Calculated properties

beta-Si3N4 (space group P63/m), Hf on Si's site next to P on Si's site, charge +1, atom: N with 1 P at 1.60 Å, 1 Si at 1.73 Å and 1 Hf at 2.04 Å, 1.6 Å from the defect / PBEsol ΔSCF on r²SCAN geometries (remark: such values missed their lab check) / nitrogen 1s core-electron binding energy minus its value at the same site in the defect-free lattice: 0.67 eV / N 1s binding energy minus its site-averaged value in the defect-free lattice: 0.38 eV